| Crystal | System | Method | Remark | Result |
|---|---|---|---|---|
| amorphous In-Ga-Zn oxide (In:Ga:Zn = 4:2:3) | Ga atom (bonded to 5 O; 3.74 Å from the defect) at an O vacancy holding one H (charge -1; as H on metal; the missing O was bonded to 3 In and 1 Zn; nearest metals In at 2.2 Å, In at 2.2 Å, Zn at 2.3 Å, In at 2.3 Å and Ga at 3.2 Å) | HSE06 on r2SCAN geometries | such values missed their lab check; a learned potential made the glass; it may ionize in a larger cell; metals trap two of the electrons, and in HSE06 such forms are almost never as stable as charge +1 | gallium-71 quadrupolar coupling C_Q -8.3 MHz |
| amorphous form of Ga2O3 | Ga atom (bonded to 5 O; to 4 O without the defect; 3.81 Å from the defect) at an O vacancy (charge 0; the missing O was bonded to 2 Ga; nearest metals Ga at 1.3 Å, Ga at 1.6 Å, Ga at 3.0 Å, Ga at 3.5 Å and Ga at 3.7 Å) | HSE06 on r2SCAN geometries | such values missed their lab check; a learned potential made the glass; includes a lasting rearrangement of the glass | gallium-71 quadrupolar coupling C_Q 24.2 MHz |
| amorphous mixed oxide of indium, gallium and zinc in the atomic proportions 1:4:1 | Ga atom (bonded to 5 O; 3.14 Å from the defect) at an O vacancy holding two H (charge 0; as two H on metals; the missing O was bonded to 3 Ga; nearest metals Ga at 1.8 Å, Ga at 2.0 Å, Ga at 2.4 Å, Ga at 2.8 Å and Zn at 3.2 Å) | r2SCAN | such values missed their lab check; a learned potential made the glass | gallium-71 quadrupolar coupling C_Q 5.5 MHz; ηQ 0.63 |
| amorphous mixed oxide of indium, gallium and zinc in the atomic proportions 1:3:6 | Ga atom (bonded to 4 O; 3.78 Å from the defect) at an O vacancy (charge +2; the missing O was bonded to 1 Ga and 2 Zn; nearest metals Zn at 1.9 Å, Ga at 2.4 Å, Zn at 2.5 Å, Ga at 2.8 Å and Zn at 3.6 Å) | r2SCAN | such values missed their lab check; a learned potential made the glass | gallium-71 quadrupolar coupling C_Q 16.5 MHz; ηQ 0.55 |
| amorphous mixed oxide of indium, gallium and zinc in the atomic proportions 2:1:1 | Ga atom (bonded to 4 O; 3.55 Å from the defect) at an O vacancy holding one H (charge +1; as H on metal; the missing O was bonded to 2 In and 1 Ga; nearest metals In at 2.1 Å, In at 2.1 Å, Ga at 2.8 Å, Zn at 3.7 Å and Ga at 3.9 Å) | HSE06 on r2SCAN geometries | such values missed their lab check; a learned potential made the glass; includes a lasting rearrangement of the glass | gallium-71 quadrupolar coupling C_Q 14.6 MHz |
| amorphous mixed oxide of indium, gallium and zinc in the atomic proportions 1:1:2 | Ga atom (bonded to 4 O; 3.59 Å from the defect) at an O vacancy (charge 0; the missing O was bonded to 1 In, 1 Ga and 1 Zn; nearest metals Ga at 1.4 Å, In at 1.8 Å, Zn at 2.4 Å, Zn at 3.2 Å and Zn at 3.3 Å) | HSE06 on r2SCAN geometries | such values missed their lab check; a learned potential made the glass | gallium-71 quadrupolar coupling C_Q -19.3 MHz |
| amorphous form of InGaZnO4 | Ga atom (bonded to 5 O at 1.83 to 2.06 Å), defect-free, quenched sample 3 | HSE06 on r2SCAN geometries | such values missed their lab check; a learned potential made the glass | gallium-71 quadrupolar coupling C_Q -22.1 MHz |
| amorphous In-Ga-O with In:Ga = 1:5 | Ga atom (bonded to 4 O and 1 H; to 5 O without the defect; 1.89 Å from the defect) at an O vacancy holding one H (charge -1; as H on metal; the missing O was bonded to 3 Ga; nearest metals Ga at 1.6 Å, In at 1.8 Å, Ga at 2.1 Å, Ga at 3.1 Å and Ga at 3.4 Å) | HSE06 on r2SCAN geometries | such values missed their lab check; a learned potential made the glass; metals trap two of the electrons, and in HSE06 such forms are almost never as stable as charge +1 | gallium-71 quadrupolar coupling C_Q -28.4 MHz |
| amorphous In-Ga oxide (In:Ga = 3:1) | Ga atom (bonded to 5 O; to 4 O without the defect; 3.44 Å from the defect) at an O vacancy (charge +2; the missing O was bonded to 2 In and 2 Ga; nearest metals In at 2.2 Å, Ga at 2.4 Å, In at 2.5 Å, Ga at 2.6 Å and Ga at 3.4 Å) | HSE06 on r2SCAN geometries | such values missed their lab check; a learned potential made the glass; includes a lasting rearrangement of the glass; the sign means little, as η is near 1 | gallium-71 quadrupolar coupling C_Q -12.6 MHz |
| amorphous mixed oxide of indium, gallium and zinc in the atomic proportions 1:3:2 | Ga atom (bonded to 4 O; 3.67 Å from the defect) at an O vacancy holding one H (charge +1; as H on metal; the missing O was bonded to 2 In, 1 Ga and 1 Zn; nearest metals In at 2.1 Å, In at 2.2 Å, Ga at 2.2 Å, Zn at 2.6 Å and Zn at 3.6 Å) | LAK on r2SCAN geometries | such values missed their lab check; a learned potential made the glass | gallium-71 quadrupolar coupling C_Q 11.0 MHz |
| amorphous In-Ga-Zn oxide (In:Ga:Zn = 2:2:1) | Ga atom (bonded to 4 O at 1.81 to 1.87 Å) (the higher in coupling of 2 such), defect-free, quenched sample 8 | HSE06 on r2SCAN geometries | such values missed their lab check; a learned potential made the glass | gallium-71 quadrupolar coupling C_Q 17.6 MHz |
| amorphous Ga-Zn-O with Ga:Zn = 5:1 | Ga atom (bonded to 4 O; 3.49 Å from the defect) at an O vacancy holding one H (charge +1; as H on metal; the missing O was bonded to 3 Ga; nearest metals Ga at 1.7 Å, Ga at 1.8 Å, Ga at 2.2 Å, Ga at 3.5 Å and Ga at 3.5 Å) | r2SCAN | such values missed their lab check; a learned potential made the glass | gallium-71 quadrupolar coupling C_Q -15.3 MHz; ηQ 0.58 |
| amorphous In-Ga-O with In:Ga = 1:1 | Ga atom (bonded to 4 O; 3.15 Å from the defect) at interstitial H (charge -1; as H on metal; nearest metals Ga at 1.5 Å, In at 1.9 Å, In at 3.1 Å, Ga at 3.2 Å and Ga at 3.2 Å) | HSE06 on r2SCAN geometries | such values missed their lab check; a learned potential made the glass; usually not the lowest form at this charge; the sign means little, as η is near 1 | gallium-71 quadrupolar coupling C_Q -16.6 MHz |
| amorphous Ga-Zn oxide (Ga:Zn = 1:2) | Ga atom (bonded to 4 O; 2.96 Å from the defect) at an O vacancy holding two H (charge 0; as two H on metals; the missing O was bonded to 1 Ga and 3 Zn; nearest metals Zn at 1.6 Å, Ga at 1.9 Å, Zn at 1.9 Å, Zn at 3.0 Å and Zn at 3.2 Å) | HSE06 on r2SCAN geometries | such values missed their lab check; a learned potential made the glass | gallium-71 quadrupolar coupling C_Q 19.2 MHz |
| amorphous mixed oxide of indium, gallium and zinc in the atomic proportions 3:1:1 | Ga atom (neighbours O at 1.93, 1.94, 1.98 and 1.98 Å; H at 1.74 Å; nearest metal In at 3.12 Å; 1.58 Å from the defect) at an O vacancy holding one H (charge +1; as H on metal; the missing O was bonded to 2 In and 1 Ga; nearest metals Ga at 1.6 Å, In at 2.2 Å, In at 2.6 Å, In at 3.2 Å and In at 3.6 Å) | r2SCAN | such values missed their lab check; a learned potential made the glass | gallium-71 quadrupolar coupling C_Q 12.7 MHz; ηQ 0.41 |
| amorphous mixed oxide of indium, gallium and zinc in the atomic proportions 1:1:4 | Ga atom (with a share of the trapped electrons; neighbours O at 1.84, 1.86 and 1.90 Å; nearest metal Zn at 2.51 Å; 1.63 Å from the defect) at an O vacancy (charge 0; the missing O was bonded to 1 Ga and 2 Zn; nearest metals Zn at 1.5 Å, Ga at 1.6 Å, Zn at 1.8 Å, Zn at 3.4 Å and In at 3.6 Å) | LAK on r2SCAN geometries | such values missed their lab check; a learned potential made the glass | gallium-71 quadrupolar coupling C_Q 14.7 MHz; ηQ 0.87 |
| amorphous mixed oxide of indium, gallium and zinc in the atomic proportions 4:1:1 | Ga atom (bonded to 5 O at 1.88 to 2.07 Å), defect-free, quenched sample 1 | HSE06 on r2SCAN geometries | such values missed their lab check; a learned potential made the glass; the sign means little, as η is near 1 | gallium-71 quadrupolar coupling C_Q 8.9 MHz |
| amorphous Ga-Zn-O with Ga:Zn = 1:1 | Ga atom (bonded to 4 O; 3.49 Å from the defect) at interstitial H (charge -1; as H on metal; nearest metals Zn at 1.6 Å, Ga at 2.6 Å, Zn at 2.6 Å, Zn at 3.0 Å and Ga at 3.1 Å) | LAK on r2SCAN geometries | such values missed their lab check; a learned potential made the glass; usually not the lowest form at this charge | gallium-71 quadrupolar coupling C_Q -16.2 MHz |
| amorphous mixed oxide of indium, gallium and zinc in the atomic proportions 1:2:1 | Ga atom (bonded to 4 O; 3.16 Å from the defect) at an O vacancy holding one H (charge -1; as H on metal; the missing O was bonded to 1 In, 1 Ga and 1 Zn; nearest metals In at 2.0 Å, Zn at 2.1 Å, Ga at 2.6 Å, Ga at 3.2 Å and Zn at 3.5 Å) | HSE06 on r2SCAN geometries | such values missed their lab check; a learned potential made the glass; metals trap two of the electrons, and in HSE06 such forms are almost never as stable as charge +1; includes a lasting rearrangement of the glass; the sign means little, as η is near 1 | gallium-71 quadrupolar coupling C_Q -23.0 MHz |
| amorphous In-Ga-O with In:Ga = 1:2 | Ga atom (bonded to 5 O; to 6 O without the defect; 2.40 Å from the defect) at an O vacancy holding one H (charge -1; as H on metal; the missing O was bonded to 1 In and 3 Ga; nearest metals In at 2.0 Å, Ga at 2.1 Å, Ga at 2.2 Å, Ga at 2.4 Å and Ga at 3.2 Å) | LAK on r2SCAN geometries | such values missed their lab check; a learned potential made the glass; metals trap two of the electrons, and in HSE06 such forms are almost never as stable as charge +1 | gallium-71 quadrupolar coupling C_Q -26.4 MHz |